At the N12 level, InVHf2 in P4/mmm, no. 123 (remark: without LO-TO splitting) shows a maximum zone-center phonon frequency (no LO-TO splitting) of 232 cm-1.
According to EAM (force field), TaWCoAl6 in P2 (remark: without LO-TO splitting) has a maximum zone-center phonon frequency (no LO-TO splitting) of 295 cm-1.
According to EAM (force field), Al3AgCo2 in P3m1, no. 156 (remark: without LO-TO splitting) has a maximum zone-center phonon frequency (no LO-TO splitting) of 300 cm-1.
According to DFT-PBEsol, Zr6O2N in P-31m, no. 162 (remark: without LO-TO splitting) has a maximum zone-center phonon frequency (no LO-TO splitting) of 488 cm-1.
According to MACE-MPA-0 (machine-learned potential), Al5Cu2Co2Ir in C2/m, no. 12 (remark: without LO-TO splitting) has a maximum zone-center phonon frequency (no LO-TO splitting) of 352 cm-1.
At the SevenNet-0 (machine-learned potential) level, Ag2Cr in Cmcm, no. 63 (remark: not the ground state; without LO-TO splitting) shows a maximum zone-center phonon frequency (no LO-TO splitting) of 186 cm-1.
At the MACE-MPA-0 (machine-learned potential) level, Al2Ba3O6 in I4/mmm, no. 139 (remark: without LO-TO splitting) shows a maximum zone-center phonon frequency (no LO-TO splitting) of 674 cm-1.
According to DFT-PBEsol, CsClF6 in R-3m (remark: without LO-TO splitting) has a maximum zone-center phonon frequency (no LO-TO splitting) of 608 cm-1.
According to MACE-MPA-0 (machine-learned potential), Zn3Co5 in Cmmm, no. 65 (remark: without LO-TO splitting) has a maximum zone-center phonon frequency (no LO-TO splitting) of 258 cm-1.
According to DFT-PBEsol, MgNa2GeS4 in I-42m, no. 121 (remark: without LO-TO splitting) has a maximum zone-center phonon frequency (no LO-TO splitting) of 400 cm-1.
According to MACE-MPA-0 (machine-learned potential), TaAg3S3Te in R3m, no. 160 (remark: without LO-TO splitting) has a maximum zone-center phonon frequency (no LO-TO splitting) of 384 cm-1.
At the GAM level, CaSiSe3 in Pm-3m, no. 221 (remark: without LO-TO splitting) shows a maximum zone-center phonon frequency (no LO-TO splitting) of 141 cm-1.